Calculated properties

With HSE06, we obtain for Al4GeAs2Se [I-42m] a max. Γ phonon freq. (computed cell) of 389.1 cm-1.
With PBEsol, we obtain for Au3Sr [R-3m] a density of states within about 0.2 eV of the Fermi energy of 0.329 states/eV per atom, a mean Fermi velocity ⟨v_F⟩ of 7.808 10⁵ m/s, a Voigt–Reuss–Hill shear modulus of 21.57 GPa, a VRH Young's modulus of 57.91 GPa, a second-order elastic constant C11 of 136.7 GPa and a second-order elastic constant C12 of 76.43 GPa.